CH2C(C)CC(CH)CH* fragmentation step giving CH2C(C)CCCH* + CH* on an Ru(10-15) slab; r2SCAN+rVV10//rev-vdW-DF2 (remark: the same calculation in rev-vdW-DF2 missed its lab check); energy barrier for the surface reaction from the adsorbed initial state 0.68 eV
CH3O* dissociation to CH3* + O* at the (110) surface of molybdenum; optB88-vdW//rev-vdW-DF2 (remark: the same calculation in rev-vdW-DF2 missed its lab check; a stray imaginary mode, so a lower structure may lie near); energy barrier for the surface reaction from the adsorbed initial state 1.19 eV
decomposition of surface-bound C2H6 to 2 surface-bound CH3 fragments on the Rh(111) facet; RPBE//rev-vdW-DF2 (remark: the reactant is unbound in this method, so this means little); energy barrier for the surface reaction from the adsorbed initial state 2.35 eV
the reaction Ir(cyclo[CCHCHCHCH])(C2H4)2* → Ir(C2H4)2* + cyclo[CCHCHCHCH]* on Ir(111); rev-vdW-DF2 (remark: this method missed its lab check; the saddle has no imaginary mode on a rigid slab; the saddle is mainly another motion than the bond's breaking); energy barrier for the surface reaction from the adsorbed initial state 0.83 eV